Compound & Case & Theory & Remark & Result \\
\hline
H-covered Si(100)-(2×1) at 1 ML (one H per dimer atom) & reaction Si-H* + SiMe3Cl → Si-Cl* + SiHMe3 (ligand's swap with surface hydrogen), A = 1.18 nm² per surface cell & ωB97M-V//r²SCAN+rVV10 with a CCSD(T) cluster correction & not checked against measurements; the saddle covers only part of the step & E$_a$ from the adsorbed state 1.73 eV; transition-state energy relative to the separated reactants 1.34 eV; reverse activation energy from the adsorbed products 1.47 eV; overall energy barrier including desorption (largest rise from any state to a later one) 1.73 eV \\
amorphous SiO2 with 4.1 OH per nm² & reaction O-H* + Mo(C6H6)2 → O-Mo(C6H6)(C6H6·H)* at a full inhibitor layer of (dimethylamino)trimethylsilane (bound by SiMe3(NMe2) + H* → SiC3H9* + C2H7N; 2.8 per nm²), 1.45 nm² cell & r²SCAN+rVV10 & not checked against measurements; a spectator ligand has slipped on or left its metal; one patch of a glass that a learned potential made; the slab has a lower form & activation barrier relative to the adsorbed state 3.39 eV \\